Calculated properties

Q: What does r2SCAN meta-GGA give for the (20-21) surface of TiTcGe (P-62m)?
A: The work function is 4.32 eV.

Task: estimate the r2SCAN meta-GGA result for a (011̄8) slab of rhombohedral Nb₂Ti₇N₉ (R3̄m).
Answer: work function 3.30 eV

Q: What does r2SCAN+rVV10 give for a (110) slab of monoclinic InPt₂Sr₂ (C2/c)?
A: The work function is 2.36 eV.

Task: estimate the r2SCAN meta-GGA result for a (101̄2) slab of hexagonal pentavanadium octasulfide (P6₃/mmc).
Answer: work function 5.20 eV

Task: estimate the r2SCAN meta-GGA result for the (0001) surface of Sr2Th3CSb3 (P63/mcm).
Answer: work function 2.31 eV

Q: What does r2SCAN meta-GGA give for the (101) surface of Mg3Cu2 (P42/mnm)?
A: The work function is 3.80 eV.

Q: What does r2SCAN meta-GGA give for a (101̄2) slab of hexagonal Ti₂Hf (P6/mmm)?
A: The work function is 3.65 eV.

Q: What does r2SCAN meta-GGA give for a (001) slab of tetragonal SnGa₅La (P4/nmm)?
A: The work function is 4.49 eV.

Task: estimate the r2SCAN+rVV10 result for a (0001) slab of rhombohedral Zr₃Y₆N₈F₂ (R3̄m).
Answer: work function 2.75 eV

Q: What does r2SCAN+rVV10 give for a (011̄2) slab of rhombohedral Be₃Ti (R3̄m)?
A: The work function is 4.31 eV.

Q: What does r2SCAN meta-GGA give for a (150) slab of orthorhombic Ru₂GdSi (Cmcm)?
A: The work function is 4.05 eV.

Task: estimate the r2SCAN meta-GGA result for a (110) slab of orthorhombic Ca₃Ba₂B₂C₃N₄ (Fmmm).
Answer: work function 1.61 eV